lanthanum diselenide (space group Immm) was studied in DFT-PBEsol, where its formation energy per atom equals -1.69 eV atom⁻¹.
Within rVV10, PbRuO3 (space group P2_1/m) is found to have a formation energy per atom of -1.14 eV atom⁻¹.